DFT results

## bare Ru(0001), reaction MoO2Br2 → MoO2Br* + Br*, 1.01 nm² cell
optB88-vdW//r2SCAN+rVV10 results
remark: not checked against measurements
ΔE_rxn (separated reactants → adsorbed products): -3.67 eV

## surface step Cu(CH₃)* + H* → Cu* + CH₄* on a Cu(111) surface
RPBE//rev-vdW-DF2 results
remark: this method puts whole depositions too far uphill
ΔE_rxn (species adsorbed separately): -0.70 eV